First-principles data

1. C6H10BF4N3O2 (P21): r2SCAN bandgap (r2SCAN, SOC not included) 4.94 eV
2. rubidium bismuth chloride Rb₃BiCl₆ (P2₁/c): r2SCAN bandgap (r2SCAN, SOC not included) 4.58 eV
3. cadmium indium chloride Cd₃In₂Cl₈ (C2/m): r2SCAN bandgap (r2SCAN, SOC not included) 3.19 eV
4. Cs3TaSe4 (Pnma): r2SCAN bandgap (r2SCAN, SOC not included) 2.78 eV
5. Na2GeIr2S6 (C2/m): r2SCAN bandgap (r2SCAN, SOC not included) 1.98 eV
6. VHSeS (R3m): r2SCAN bandgap (r2SCAN, SOC not included) 0.96 eV
7. Sr3Ga2(SeO3)6 (R-3c): r2SCAN bandgap (r2SCAN, SOC not included) 4.36 eV
8. rubidium sodium beryllium oxide Rb₂Na₄Be₂O₅ (P4₂/mnm): r2SCAN bandgap (r2SCAN, SOC not included) 3.19 eV
9. Cs₃GeF₇ (P4/mbm): r2SCAN bandgap (r2SCAN, SOC not included) 5.66 eV
10. silver palladium bromide Ag₂PdBr₄ (Cmce): r2SCAN bandgap (r2SCAN, SOC not included) 0.71 eV
11. yttrium zirconium selenide Y₂ZrSe₅ (Cmcm): r2SCAN bandgap (r2SCAN, SOC not included) 1.41 eV
12. Cs3SrMg2H9 (P-3m1): r2SCAN bandgap (r2SCAN, SOC not included) 3.52 eV